DFT results

With LDA, we obtain for tetragonal CdGeO2 in P4/nmm a calculated band gap of 1.13 eV.
With PBE, we obtain for monoclinic TiSi2O6 in C2 an atomic volume of 15.3 A^3/atom.
With PBEsol, we obtain for cubic calcium titanium trioxide (CaTiO3) in Pm-3m (same cell size and shape as SrTiO3) a calculated smallest direct gap of 2.291 eV. As measured, unstrained CaTiO3 (orthorhombic perovskite, Pnma) has a smallest direct gap of 3.5 eV (Gamma-Gamma, approximate).
Calculations on tetra-auricupride (AuCu) ((001)-plane biaxial strain: -1%) with r2SCAN yield a softest optical mode frequency at q = 0 (negative if unstable) of 132.1 1/cm.
Calculations on wurtzite aluminium nitride with MS2 yield a calculated smallest direct gap of 4.410 eV. When it is measured, the band gap is 6.1 eV.
Calculations on cubic barium difluoride (BaF2) in Fm-3m (same cell size and shape as SrF2) with GW (G₀W₀@PBE) yield a calculated smallest direct gap of 10.56 eV. As measured, unstrained BaF2 (fluorite, Fm-3m) has a smallest direct gap of 11.0 eV (single crystal, Γ15-Γ1 interband transition, above exciton peak, reflection spectra).
Calculations on Ti3Pt in Pm-3n (+1.5% uniaxial strain along [111]) with PBE yield an a-axis length of 5.048 Å, a D_calc of 8.745 g/cm³, an average nearest-neighbor distance of 2.594 Å, a minimum first-shell distance around Ti of 2.524 Å, a d_max from Ti to its first coordination shell of 3.121 Å and a mean transverse strain ε_trans of -0.503 %. Experimentally, unstrained Ti3Pt (A15, Pm-3n) has a = 5.032 Å.
Calculations on trigonal BAlN2 in P3m1 with HSE06@PBE yield a calculated smallest direct gap of 5.892 eV.
With PBEsol, we obtain for CoCuSn2 in P-3m1 (-2.4% biaxial strain in the (11-20) plane) a DOS within ~0.2 eV of EF of 0.605 states/eV per atom, an avg. Fermi velocity vF of 5.728 10⁵ m/s and an E_strain of 11.37 meV per atom.
Calculations on monoclinic ordered Ga1.5Al0.5O3 in Cm ((001)-plane biaxial strain: +1.5%) with PET-OMat-S (machine-learned potential) yield an E_strain of 5.120 meV per atom and an average in-plane stress (tensile positive) of 5.034 GPa.
Calculations on a two-dimensional crystal of ordered W0.5Mo0.5Se3 with PBE yield a DOS within ~0.2 eV of EF of 0.416 states/eV per atom.
With PBEsol, we obtain for K2NiO2 in I4/mmm (-3.6% biaxial strain in the (001) plane, other dimensions held) a magnetization M of 0.40 μB per atom.